Computed values

compound & symmetry & case & theory & remark & E_surf [J/m^2] \\
\hline
(2 0 1) CaMg₆MnO₈ surface & P4/mmm & - & r²SCAN+U & - & 1.10 \\
(1 5 0) CaNiIn₄ surface & Cmcm & nonmagnetic calculation & r2SCAN & - & 0.81 \\
(0 1 3) Ni₂Ru surface & Immm & - & r2SCAN & - & 2.24 \\
AgIn2PSe2 & I-4m2 & (001) surface & r²SCAN+rVV10 & may be polar & 1.06 \\